Calculated properties

AlSiCN in P3m1, no. 156, (11-20) facet
functional: HSE06, as a correction to r²SCAN+rVV10
HSE06 E_vac − E_VBM at the most stable surface: 6.20 eV
electron affinity (EA) from the HSE06 hybrid functional: 1.77 eV

Ca3Al2O6 in R-3m, (01-12) surface
functional: HSE06, as a correction to r²SCAN
remark: a learned potential puts a cut that couldn't be used 0.13 J/m² lower; the crystal distorts in a learned potential
HSE06 E_vac − E_VBM at the most stable surface: 4.69 eV
electron affinity (EA) from the HSE06 hybrid functional: -0.01 eV

Ag2HgGeTe2Se2 in C2, no. 5, (100) facet
functional: HSE06, as a correction to r²SCAN+rVV10
HSE06 E_vac − E_VBM at the most stable surface: 5.10 eV
electron affinity (EA) from the HSE06 hybrid functional: 4.46 eV

YGa3N4 in Cm, no. 8, (010) facet
functional: HSE06, as a correction to r²SCAN+rVV10
HSE06 E_vac − E_VBM at the most stable surface: 4.63 eV
electron affinity (EA) from the HSE06 hybrid functional: 2.08 eV